Crystal & Symmetry & Case & Functional & Remark & Result \\
\hline
8H-carborundum & - & vanadium replacing Si & the study of a defect in HSE06 (with r2SCAN's lattice and size correction) & - & depth of the defect donor level from the conduction band edge (HSE06 hybrid functional) 1.50 eV; HSE06 defect acceptor level above the VBM 2.05 eV; HSE06-calculated depth ΔE of the deepest defect level from the closer of E$_{c}$ and E$_{v}$ 1.16 eV \\
Bi2MoO6 & Aea2 & Cr on Bi's site & the study of a defect in HSE06 (with r2SCAN's lattice and size correction) & - & depth of the defect donor level from the conduction band edge (HSE06 hybrid functional) 1.91 eV; HSE06 defect acceptor level above the VBM 3.05 eV; HSE06-calculated depth ΔE of the deepest defect level from the closer of E$_{c}$ and E$_{v}$ 1.49 eV \\
SnIn$_{2}$ZnP$_{4}$ & No. 121 & F replacing P & the study of a defect in HSE06 (with r2SCAN's lattice and size correction) & - & depth of the defect donor level from the conduction band edge (HSE06 hybrid functional) 0.95 eV; HSE06-calculated depth ΔE of the deepest defect level from the closer of E$_{c}$ and E$_{v}$ 0.54 eV \\
C$_{6}$O$_{3}$N$_{6}$ & No. 176 & Ge replacing C & the study of a defect in HSE06 (with r2SCAN+rVV10's lattice and size correction) & - & depth of the defect donor level from the conduction band edge (HSE06 hybrid functional) 1.12 eV; HSE06-calculated depth ΔE of the deepest defect level from the closer of E$_{c}$ and E$_{v}$ 1.12 eV \\
rock-salt burnt lime & No. 225 & Zr replacing Ca & the study of a defect in HSE06 (with r2SCAN's lattice and size correction) & - & depth of the defect donor level from the conduction band edge (HSE06 hybrid functional) 0.39 eV; HSE06 defect acceptor level above the VBM 5.09 eV; HSE06-calculated depth ΔE of the deepest defect level from the closer of E$_{c}$ and E$_{v}$ 0.60 eV \\
BiLuO$_{4}$ & No. 13 & Nb replacing Lu & a hydrogen-like model (on r2SCAN's band mass) & a hydrogen-like estimate & depth of the defect donor level from the conduction band edge (HSE06 hybrid functional) 0.00 eV; HSE06-calculated depth ΔE of the deepest defect level from the closer of E$_{c}$ and E$_{v}$ 0.01 eV \\
baddeleyite (zirconium(IV) oxide) & - & N interstitial & the study of a defect in HSE06 (with r2SCAN's lattice and size correction) & - & depth of the defect donor level from the conduction band edge (HSE06 hybrid functional) 2.70 eV; HSE06 defect acceptor level above the VBM 2.55 eV; HSE06-calculated depth ΔE of the deepest defect level from the closer of E$_{c}$ and E$_{v}$ 2.55 eV \\
discandium trisulfide & No. 70 & Cu replacing Sc & the study of a defect in HSE06 (with r2SCAN's lattice and size correction) & - & depth of the defect donor level from the conduction band edge (HSE06 hybrid functional) 1.51 eV; HSE06 defect acceptor level above the VBM 0.50 eV; HSE06-calculated depth ΔE of the deepest defect level from the closer of E$_{c}$ and E$_{v}$ 0.63 eV \\
Ga$_{2}$GeS & No. 122 & Bi replacing Ge & a hydrogen-like model (on r2SCAN's band mass) & a hydrogen-like estimate & depth of the defect donor level from the conduction band edge (HSE06 hybrid functional) 0.01 eV; HSE06-calculated depth ΔE of the deepest defect level from the closer of E$_{c}$ and E$_{v}$ 0.01 eV \\
Bi2O2(TeO3) & Aem2 & V on Te's site & the study of a defect in HSE06 (with r2SCAN+rVV10's lattice and size correction) & - & depth of the defect donor level from the conduction band edge (HSE06 hybrid functional) 0.76 eV; HSE06 defect acceptor level above the VBM 3.08 eV; HSE06-calculated depth ΔE of the deepest defect level from the closer of E$_{c}$ and E$_{v}$ 0.76 eV \\
WIn$_{6}$O$_{12}$ & No. 148 & native O interstitial & the study of a defect in HSE06 (with r2SCAN's lattice and size correction) & - & depth of the defect donor level from the conduction band edge (HSE06 hybrid functional) 2.35 eV; HSE06 defect acceptor level above the VBM 2.41 eV; HSE06-calculated depth ΔE of the deepest defect level from the closer of E$_{c}$ and E$_{v}$ 1.41 eV \\
CdSiN$_{2}$ & No. 33 & Se replacing Si & the study of a defect in HSE06 (with r2SCAN's lattice and size correction) & - & depth of the defect donor level from the conduction band edge (HSE06 hybrid functional) 0.69 eV; HSE06-calculated depth ΔE of the deepest defect level from the closer of E$_{c}$ and E$_{v}$ 0.69 eV \\